Crystal  Space group  System  Method  Remark  Substitution energy [eV]
Nb5Se4  I4/m  Ti substituting for Nb (7-fold site), 1 in 15  DFT-PBEsol  -  -0.91
orthorhombic Ta2Si  Pnma  substitutional Co on the Ta site (10-fold site), 1 in 16  DFT-PBEsol  -  0.91
cubic K2NbSnO6  Fm-3m  substitutional Ga on the Sn site, 1 in 4  DFT-PBEsol  -  1.77
tetragonal Mg3BN3  P4/mmm  substitutional Zn on the B site, 1 in 8  DFT (LDA)  doubtful: it includes the strain energy of another functional's geometry  2.37
monoclinic NbWV2O8  Cm  substitutional Cl on the O site (site 4 of 8), 1 in 24  DFT-r2SCAN  -  3.56
YCuF6  R-3  Zn substituting for Cu, 1 in 4  r2SCAN+rVV10  doubtful: it includes the strain energy of another functional's geometry  -0.48
trigonal TiB2  P-3m1  substitutional Mn on the Ti site, 1 in 18  r2SCAN+rVV10  -  3.00
ZnMoO4  P2/c  Pb substituting for Zn, 1 in 8  r2SCAN+SOC  -  1.95
orthorhombic MgZnSe2  Pmc21  substitutional P on the Se site (site 2 of 2), 1 in 16  DFT-r2SCAN  -  2.62
monoclinic In3Ga4AlSb8  Pm  substitutional Se on the Sb site (site 1 of 8), 1 in 16  DFT-r2SCAN  doubtful  -0.18
rhombohedral Ti3AlC  R-3m  substitutional Bi on the Ti site, 1 in 21  DFT (LDA)  doubtful: it includes the strain energy of another functional's geometry  5.30
monoclinic Sn2Ge7Si7  Pm  substitutional Al on the Sn site (next to 3 Ge and 1 Si), 1 in 4  DFT (LDA)  doubtful: it includes the strain energy of another functional's geometry  -0.14
trigonal Zr3Ti2NbN6  P3m1  substitutional Sb on the Nb site, 1 in 4  MACE-MPA-0 (machine-learned potential)  -  5.51
Pt5Se7Te3  P1  Br substituting for Te (site 3 of 3), 1 in 6  HSE06+D3(BJ)  doubtful: it includes the strain energy of another functional's geometry  0.87
TiVMo6  P4/mmm  Zr substituting for V, 1 in 4  r2SCAN+D3(BJ)-ATM  -  0.73
tetragonal Hf3Si2  P4/mbm  substitutional Au on the Hf site (4-fold site), 1 in 24  vdW-DF-cx  doubtful: it includes the strain energy of another functional's geometry  0.82
tetragonal GeS2  P42/nmc  substitutional Bi on the Ge site, 1 in 8  HSE06+D3(BJ)  -  2.06
monoclinic Ta2MoAlN2  P21/m  substitutional W on the Ta site (site 1 of 2), 1 in 8  rev-vdW-DF2  doubtful: it includes the strain energy of another functional's geometry  2.00
tetragonal Pt3Al  P4/mbm  substitutional Ag on the Pt site (site 2 of 3), 1 in 24  DFT-HSE06  -  0.77
δ-Pd2Al3  -  substitutional Sn on the Pd site, 1 in 18  DFT-PBEsol  -  2.91
InGaSb2  Pm  Ge substituting for Sb (site 5 of 6), 1 in 12  DFT (LDA)  doubtful: it includes the strain energy of another functional's geometry  0.51
monoclinic KAuS3  C2/c  substitutional Sr on the K site, 1 in 6  DFT-PBEsol  -  -0.65
orthorhombic Au5Cu3  Cmmm  substitutional Ni on the Au site (site 1 of 3), 1 in 20  r2SCAN+rVV10  -  0.19
monoclinic TaV2SnS8  P2/m  substitutional Ga on the vanadium site (site 2 of 2), 1 in 4  MACE-MPA-0 (machine-learned potential)  doubtful: it includes the strain energy of another functional's geometry  1.15
monoclinic Ir2Ga9  Pc  substitutional Zn on the Ga site (site 4 of 9), 1 in 36  DFT-r2SCAN  -  0.15
hexagonal Hf4ZnGaN2  P-6m2  substitutional Hg on the Zn site, 1 in 4  SevenNet-l3i5 (machine-learned potential)  -  0.09
phi-AgIn2  I4/mcm  substitutional Li on the In site, 1 in 16  DFT-HSE06  -  -0.37
paramontroseite VO2  Pnma  La substituting for V, 1 in 8  DFT-r2SCAN  -  -2.36
CaMg3  P63/mmc  Sr substituting for Ca, 1 in 12  DFT-HSE06  -  0.17
hexagonal Ti2MoC2Si  P63mc  substitutional Zr on the Ti site (3-fold site), 1 in 16  DFT-PBEsol  -  0.36
monoclinic In2GeSiO7  Cm  substitutional Ti on the In site, 1 in 6  DFT-r2SCAN  -  -3.03
cubic Ti3In  Pm-3n  substitutional Cd on the In site, 1 in 8  DFT-r2SCAN  -  0.67